Simulation summary

crystal & space group & case & functional & remark & result \\
\hline
tetragonal Cs₂TaOBr₅ & I4mm, #107 & at the lattice parameters of Cs₂TaOCl₅ & r2SCAN & - & direction-averaged hole mass mh (harmonic mean) 0.972 m0 \\
C6H3F3 & C2/c & at 3 GPa & rVV10 & doubtful & direction-averaged hole mass mh (harmonic mean) 5.774 m0 \\
tetragonal CsK₂AsO₄ & I4̄2m, #121 & [110] axis strained uniaxially by +1% & r2SCAN & doubtful & direction-averaged hole mass mh (harmonic mean) 3.546 m0 \\
rocksaline MgMoN₂ & - & [112̄0] axis strained uniaxially by +1% & r2SCAN & - & direction-averaged hole mass mh (harmonic mean) 0.410 m0; E(ε) − E(0) 1.462 meV/atom; σ (uniaxial, tension positive) 5.052 GPa \\
C7H4BrNO & P21 & - & LDA & doubtful & direction-averaged hole mass mh (harmonic mean) 9.089 m0 \\
monoclinic C₆H₁₄N₈NiO₂ & P2₁/c, #14 & at 8 GPa & r2SCAN+rVV10 & doubtful & direction-averaged hole mass mh (harmonic mean) 3.607 m0 \\
orthorhombic AgTlMnTe₂ & F222, #22 & - & r2SCAN & - & direction-averaged hole mass mh (harmonic mean) 0.450 m0; maximum local spin moment 4.189 Bohr magnetons \\
trigonal Hf₄ZrS₆Se₄ & P3m1, #156 & - & r2SCAN & - & direction-averaged hole mass mh (harmonic mean) 0.340 m0 \\
cubic NaBaTiBiO₆ & F4̄3m, #216 & (001) biaxial strain, ε = +0.5% & BLYP & doubtful & direction-averaged hole mass mh (harmonic mean) 1.390 m0 \\
monoclinic C₂H₄N₂O₂ & P2₁/c, #14 & - & rVV10 & - & direction-averaged hole mass mh (harmonic mean) 2.780 m0 \\
orthorhombic ScIn₂YN₄ & Pmm2, #25 & - & PBEsol & - & direction-averaged hole mass mh (harmonic mean) 1.312 m0; polycrystalline shear modulus in the Voigt-Reuss-Hill approximation 38.07 GPa; polycrystalline Young's modulus (Hill) 104.1 GPa; Poisson's ratio (Hill) 0.367; longitudinal acoustic velocity (polycrystalline average) 5.723 km/s \\
rhombohedral Rh₄P₄Se₃S & R3, #146 & - & HLE16 & - & direction-averaged hole mass mh (harmonic mean) 0.380 m0 \\